Formula	System	Method	Remark	Result
reaction Ru(dmpd)2* → Ru(dmpd)* + dmpd* on Ru(0001) precovered with 5.0 O per nm²	1.59 nm² cell, dmpd: 2,4-dimethylpentadienyl	harmonic transition-state theory on optB88-vdW//rev-vdW-DF2	the same calculation in rev-vdW-DF2 missed its lab check on clean surfaces' barriers; any barrier to entering the layer is left out; DFT didn't follow the whole path; may be too fast, as any rise to the separated fragments isn't counted	log10 of the reactive sticking coefficient at 300 °C, neglecting site blocking by the layer 0.0
MoO2I2* → MoO2I* + I* on Mo(321) precovered with 7.2 CO/nm²	1.11 nm² cell	harmonic transition-state theory on RPBE//rev-vdW-DF2	the saddle has no imaginary mode on a rigid slab; the surface itself rearranges; the layer rearranges into a higher form than its reference, and a lower one may exist; may be too fast, as any rise to the separated fragments isn't counted	log10 of the reactive sticking coefficient at 300 °C, neglecting site blocking by the layer 0.0
H transfer to the surface (SiHCl3* → SiCl3* + H*) on the Si-terminated (112) slab of tetragonal WSi2 with a preadsorbed Br layer of 6.4 atoms nm⁻²	1.24 nm² cell	harmonic transition-state theory on rev-vdW-DF2	this method missed its lab check on clean surfaces' barriers; the layer has a lower arrangement that the search missed; the barrier may be too high, as the path starts above the reactants' lowest state; the surface itself rearranges; the layer rearranges into a higher form than its reference, and a lower one may exist; may be too fast, as any rise to the separated fragments isn't counted	log10 of the reactive sticking coefficient at 300 °C, neglecting site blocking by the layer -14.4
the reaction Ir(Me-amd)(CO)2* → Ir(CH3NC(CH3)NCH2)(CO)2* + H* on Ir(111) precovered with 5.6 NH per nm²	1.61 nm² cell, Me-amd: N,N'-dimethylacetamidinate	harmonic transition-state theory on RPBE//rev-vdW-DF2	the layer has a lower arrangement that the search missed; the layer rearranges into a higher form than its reference, and a lower one may exist; the search may have missed a lower arrangement of the layer; may be too fast, as any rise to the separated fragments isn't counted	log10 of the reactive sticking coefficient at 300 °C, neglecting site blocking by the layer -22.9
dissociation of adsorbed SiH3N(CH3)2 into adsorbed SiH2N(CH3)2 and adsorbed H on Ni-terminated δ-Ni2Si(100), axes ordered b < a < c, at a CO precoverage of 5.7 nm⁻²	1.05 nm² cell	harmonic transition-state theory on rev-vdW-DF2	this method missed its lab check on clean surfaces' barriers; the layer rearranges into a higher form than its reference, and a lower one may exist; may be too fast, as any rise to the separated fragments isn't counted	log10 of the reactive sticking coefficient at 300 °C, neglecting site blocking by the layer 0.0
AlH(CH3)2* decomposition to Al(CH3)2* + H* over Al/Ir-terminated IrAl(110) with 15.6 atoms/nm² of predeposited iridium	1.02 nm² cell	harmonic transition-state theory on rev-vdW-DF2	this method missed its lab check on clean surfaces' barriers	log10 of the reaction probability per incident gas molecule at 300 °C 0.0
the reaction RuCl2(CO)3* → RuCl(CO)3* + Cl* on Ru/Si-terminated CsCl-type RuSi(110) precovered with 16.5 Ru per nm²	0.97 nm² cell	harmonic transition-state theory on rev-vdW-DF2	this method missed its lab check on clean surfaces' barriers; the program warned about an electronic state; no saddle, as the path falls straight to the products; may be too fast, as any rise to the separated fragments isn't counted; further bonds break past the saddle	log10 of the reaction probability per incident gas molecule at 300 °C 0.0
reaction Al(iPr-amd)(CH3)2* → Al(iPr-amd)(CH3)* + CH3* on Cu(111)	iPr-amd: N,N'-diisopropylacetamidinate	harmonic transition-state theory on r2SCAN+rVV10//rev-vdW-DF2	the same calculation in rev-vdW-DF2 missed its lab check on barriers	log10 of the reaction probability per incident gas molecule at 300 °C -1.9
the reaction Ti(CH3)Cl3* → Ti(CH2)Cl3* + H* on Al-terminated γ-TiAl(110) precovered with 3.7 CH3CH(CH2)CH3 per nm²	1.37 nm² cell	harmonic transition-state theory on rev-vdW-DF2	this method missed its lab check on clean surfaces' barriers; the barrier may be too high, as the path starts above the reactants' lowest state; the surface itself rearranges; the layer rearranges into a higher form than its reference, and a lower one may exist; may include a further rebuilding of the surface; any barrier to entering the layer is left out; may be too fast, as any rise to the separated fragments isn't counted	log10 of the reactive sticking coefficient at 300 °C, neglecting site blocking by the layer -6.7
SiH2Cl2(ads) → SiHCl2(ads) + H(ads) on Si-terminated NiSi2(111), CH2CHCH2-precovered at 5.2 nm⁻²	1.15 nm² cell	harmonic transition-state theory on r2SCAN+rVV10//rev-vdW-DF2	the same calculation in rev-vdW-DF2 missed its lab check on clean surfaces' barriers; the layer has a lower arrangement that the search missed; the barrier may be too high, as the path starts above the reactants' lowest state; the surface itself rearranges; the layer rearranges into a higher form than its reference, and a lower one may exist; the search may have missed a lower arrangement of the layer	log10 of the reactive sticking coefficient at 300 °C, neglecting site blocking by the layer -15.7
reaction Rh(EtCp)(chd)* → Rh(chd)* + (EtCp)* on Rh(111) precovered with 10.2 H per nm²	1.57 nm² cell, chd: 1,3-cyclohexadiene	harmonic transition-state theory on rev-vdW-DF2	this method missed its lab check on clean surfaces' barriers; any barrier to entering the layer is left out; DFT didn't follow the whole path; the saddle is mainly another motion than the bond's breaking; may be too fast, as any rise to the separated fragments isn't counted	log10 of the reactive sticking coefficient at 300 °C, neglecting site blocking by the layer 0.0
SiH3N(CH3)2(ads) → SiH2N(CH3)2(ads) + H(ads) on Si-terminated NbSi2(10-12), CH3O-precovered at 3.9 nm⁻²	1.53 nm² cell	harmonic transition-state theory on rev-vdW-DF2	this method missed its lab check on clean surfaces' barriers; the layer rearranges into a higher form than its reference, and a lower one may exist; may be too fast, as any rise to the separated fragments isn't counted	log10 of the reactive sticking coefficient at 300 °C, neglecting site blocking by the layer 0.0
splitting of surface-bound Al(CH3)2Cl into surface-bound Al(CH3)2 and Cl on the Al/Rh-terminated (110) face of RhAl already carrying 3.0 PF3 adsorbates per square nanometer	1.01 nm² cell	harmonic transition-state theory on RPBE//rev-vdW-DF2	the saddle has no imaginary mode on a rigid slab; may be too fast, as any rise to the separated fragments isn't counted	log10 of the reactive sticking coefficient at 300 °C, neglecting site blocking by the layer -9.7
reaction Al(N(CH3)2)3* → Al(N(CH3)2)2* + N(CH3)2* on Al-terminated θ-CuAl2(001) precovered with 2.2 acac per nm²	1.83 nm² cell, acac: acetylacetonate	harmonic transition-state theory on r2SCAN+rVV10//rev-vdW-DF2	the same calculation in rev-vdW-DF2 missed its lab check on clean surfaces' barriers; the layer has a lower arrangement that the search missed; the surface itself rearranges; the layer rearranges into a higher form than its reference, and a lower one may exist; may be too fast, as any rise to the separated fragments isn't counted	log10 of the reactive sticking coefficient at 300 °C, neglecting site blocking by the layer -7.8
the reaction Ni(CO)4* → Ni(CO)3* + CO* on Ni/Si-terminated NiSi(111) precovered with 2.6 N(CH3)2 per nm²	1.16 nm² cell	harmonic transition-state theory on rev-vdW-DF2	this method missed its lab check on clean surfaces' barriers; the layer rearranges into a higher form than its reference, and a lower one may exist; any barrier to entering the layer is left out; may be too fast, as any rise to the separated fragments isn't counted	log10 of the reactive sticking coefficient at 300 °C, neglecting site blocking by the layer -5.9
elementary step SiHCl3* → SiHCl2* + Cl* on tetragonal MoSi2(112) (Si termination) with PF3 pre-adsorbed at 4.0 per nm²	1.24 nm² cell	harmonic transition-state theory on rev-vdW-DF2	this method missed its lab check on clean surfaces' barriers; the layer has a lower arrangement that the search missed; the search may have missed a lower arrangement of the layer; any barrier to entering the layer is left out; only an estimate, as no saddle converged	log10 of the reactive sticking coefficient at 300 °C, neglecting site blocking by the layer -6.8
H2O(a) → OH(a) + H(a) on Si-terminated Mo3Si(110) predosed to a coverage of 17.7 O atoms/nm²	1.35 nm² cell	harmonic transition-state theory on RPBE//rev-vdW-DF2	the layer has a lower arrangement that the search missed; the barrier may be far too high, as the path may not begin at the reactant's lowest pose; the surface itself rearranges; counts from the reactant's rearranged layer; the top may be too high, as its layer is in a higher form than the reactant's; may include a further rebuilding of the surface; only an estimate, as no saddle converged; may be too fast, as any rise to the separated fragments isn't counted	log10 of the reactive sticking coefficient at 300 °C, neglecting site blocking by the layer -16.4
reaction Ti(CH3)2Cp2* → Ti(CH3)2(Cp)* + (Cp)* on Si-terminated C54-TiSi2(111) precovered with 5.5 I per nm²	1.82 nm² cell	harmonic transition-state theory on RPBE//rev-vdW-DF2	DFT didn't follow the whole path; may be too fast, as any rise to the separated fragments isn't counted	log10 of the reactive sticking coefficient at 300 °C, neglecting site blocking by the layer -27.0
the reaction Co(EtCp)2* → Co(cyclo[C(CHCH3)CHCHCHCH])(EtCp)* + H* on Si-terminated CoSi2(111) precovered with 4.7 I per nm²	1.49 nm² cell	harmonic transition-state theory on r2SCAN+rVV10//rev-vdW-DF2	the same calculation in rev-vdW-DF2 missed its lab check on clean surfaces' barriers; may be too fast, as any rise to the separated fragments isn't counted	log10 of the reactive sticking coefficient at 300 °C, neglecting site blocking by the layer -3.8
Al(CH3)2Cl(ads) → Al(CH3)2(ads) + Cl(ads) on Al-terminated Al3Ta(110), CH3O-precovered at 8.6 nm⁻²	1.4 nm² cell	harmonic transition-state theory on rev-vdW-DF2	this method missed its lab check on clean surfaces' barriers; the layer has a lower arrangement that the search missed; the saddle has no imaginary mode on a rigid slab; the surface itself rearranges; the layer rearranges into a higher form than its reference, and a lower one may exist; may be too fast, as any rise to the separated fragments isn't counted	log10 of the reactive sticking coefficient at 300 °C, neglecting site blocking by the layer -22.2
reaction Sc(acac)3* → Sc(acac)2* + acac* on Al/Sc-terminated Al3Sc(111) precovered with 10.3 Sc per nm²	2.03 nm² cell, acac: acetylacetonate	harmonic transition-state theory on RPBE//rev-vdW-DF2	the saddle has no imaginary mode on a rigid slab; may be too fast, as any rise to the separated fragments isn't counted	log10 of the reaction probability per incident gas molecule at 300 °C 0.0
reaction AlH3(N(CH3)3)* → AlH3* + N(CH3)3* on Al/Ni-terminated NiAl(110) precovered with 3.0 (EtCp) per nm²	1.64 nm² cell	harmonic transition-state theory on rev-vdW-DF2	this method missed its lab check on clean surfaces' barriers; the layer rearranges into a higher form than its reference, and a lower one may exist; any barrier to entering the layer is left out; only an estimate, as no saddle converged; may be too fast, as any rise to the separated fragments isn't counted	log10 of the reactive sticking coefficient at 300 °C, neglecting site blocking by the layer -2.6
dissociation of adsorbed Co(CH2CHCH2)(CO)3 into adsorbed Co(CH2CHCH2)(CO)2 and CO on mixed Co/Si-terminated CoSi(100) precovered with 20.5 cobalt atoms per nm²	1.56 nm² cell	harmonic transition-state theory on r2SCAN+rVV10//rev-vdW-DF2	the same calculation in rev-vdW-DF2 missed its lab check on clean surfaces' barriers; the energy of spin polarization is rev-vdW-DF2's; the barrier may be far too high, as the top wasn't joined to the reactant; no saddle, as the path falls straight to the products; the slab's lower magnetic state isn't used; may be too fast, as any rise to the separated fragments isn't counted	log10 of the reaction probability per incident gas molecule at 300 °C 0.0
decomposition of surface-bound SiCl4 to surface-bound SiCl3 and Cl on Si-terminated IrSi(011) (b < a < c) bearing an Ir precoverage of 19.1 per nm²	1.57 nm² cell	harmonic transition-state theory on rev-vdW-DF2	this method missed its lab check on clean surfaces' barriers; may be too fast, as any rise to the separated fragments isn't counted	log10 of the reaction probability per incident gas molecule at 300 °C -0.5